DFT results

crystal; space group; system; theory; remark; result
MgCaO2; R-3m; -; vdW-DF2; -; volume 12.1 Å³/atom
BaAgIn2Ge; Imm2; -; hybrid DFT (HSE06); -; theoretical band gap 0.00 eV
tetragonal PdTa₂; I4/mmm, #139; -; DFT (PBEsol); -; "density of states within about 0.2 eV of the Fermi level 0.864 states/eV per atom; mean Fermi velocity 4.046 10⁵ m/s"
BaGaSiF; P4/nmm; -; v2-sregTM; doubtful; density of states within about 0.2 eV of the Fermi level 0.109 states/eV per atom
tetragonal PbSrCl₄; P4/mmm, #123; -; hybrid DFT (HSE06); -; theoretical band gap 4.31 eV
hexagonal InYO₃; P6₃/mmc, #194; -; DFT (PBEsol); -; lowest optical phonon at the zone centre (negative if imaginary) -76.01 cm⁻¹
rhombohedral TlAsF₆; R-3, #148; -1.5% biaxial strain parallel to (11-20); DFT (r2SCAN); -; "energy relative to the unstrained cell 0.976 meV/atom; mean in-plane stress, positive in tension -0.726 GPa"
tetragonal ordered In₀.₂₅Al₀.₇₅P; I4/mmm, #139; -; AM05; -; density of states within about 0.2 eV of the Fermi level 0.456 states/eV per atom